* monoclinic Na$_2$In$_3$Br$_5$ (C2/m): r²SCAN static k value 22.6
* monoclinic NaTlSe$_2$S (Cm): PBEsol (remark: doubtful) static k value 22.4
* Ba2OTe (P4/nmm), +1.5% shear strain between [001] and [100]: r²SCAN static k value 15.9
* tetragonal LaLuCu$_2$O$_2$Se$_2$ (P4mm), -0.8% uniaxial strain parallel to [100]: r²SCAN static k value 20.5